DFT results

short-circuited TiN(111)/Hf0.5Zr0.5O2(001)/TiN(111) capacitor with a polar Pca2_1 film and Ti-terminated electrodes, 8 cation planes thick, ordered alloy, rock-salt TiN strained to fit the film, single domain, polarization counted from cubic fluorite, with Ga in place of all the outermost cations and 1/2 O removed for each outermost cation at its top interface, polarized toward the top interface, planes counted from the interface that the polarization points away from
functional: r²SCAN+rVV10
remark: not checked against measurements; an interface reacted
average Bader charge of the cations in cation plane 1: 2.23 e
average Bader charge of the cations in cation plane 2: 2.67 e
average Bader charge of the cations in cation plane 3: 2.67 e
average Bader charge of the cations in cation plane 4: 2.67 e
average Bader charge of the cations in cation plane 5: 2.67 e
average Bader charge of the cations in cation plane 6: 2.67 e

shorted metal-ferroelectric-metal structure of Pca2_1 Hf0.5Zr0.5O2(001) with W(110) as top and bottom electrodes, thickness 8 cation planes, ordered alloy, bcc W electrodes strained onto the film, abrupt single-domain, P with respect to cubic fluorite, polarized bottom→top, an extra H atom sitting between cation planes 3 and 4 counted from the bottom, one per 79 Å², no net cell charge, planes counted from the interface the polarization points away from
functional: r²SCAN+rVV10
remark: not checked against measurements
average Bader charge of the cations in cation plane 1: 2.43 e
average Bader charge of the cations in cation plane 2: 2.67 e
average Bader charge of the cations in cation plane 3: 2.67 e
average Bader charge of the cations in cation plane 4: 2.66 e
average Bader charge of the cations in cation plane 5: 2.67 e
average Bader charge of the cations in cation plane 6: 2.67 e

RuAl(110)/Pca2_1-Hf0.5Zr0.5O2(001)/RuAl(110) heterostructure under short-circuit boundary conditions, 8 cation planes thick, ordered alloy, CsCl-type RuAl strained to fit the film, abrupt single-domain model, polarization counted from cubic fluorite, with 1/2 O added and 1/2 H added for each outermost cation at its top interface, polarized toward the top interface, planes counted from the interface that the polarization points away from
functional: r²SCAN+rVV10
remark: not checked against measurements
average Bader charge of the cations in cation plane 1: 2.50 e
average Bader charge of the cations in cation plane 2: 2.67 e
average Bader charge of the cations in cation plane 3: 2.67 e
average Bader charge of the cations in cation plane 4: 2.67 e
average Bader charge of the cations in cation plane 5: 2.67 e
average Bader charge of the cations in cation plane 6: 2.67 e

zero-bias junction of w-Al0.67Sc0.33N(0001) with Ti-terminated TiN(111) on both sides, 8 cation planes thick, ordered alloy with zigzag chains of the rarer cation, rock-salt TiN strained to fit the film, abrupt single-domain model, with Al in place of all the outermost cations at its top interface, polarized toward the top interface, planes counted from the interface that the polarization points away from
functional: r²SCAN+rVV10
remark: not checked against measurements; the electrode is strained by up to 5.6%
average Bader charge of the cations in cation plane 1: 2.15 e
average Bader charge of the cations in cation plane 2: 2.23 e
average Bader charge of the cations in cation plane 3: 2.23 e
average Bader charge of the cations in cation plane 4: 2.23 e
average Bader charge of the cations in cation plane 5: 2.22 e
average Bader charge of the cations in cation plane 6: 2.22 e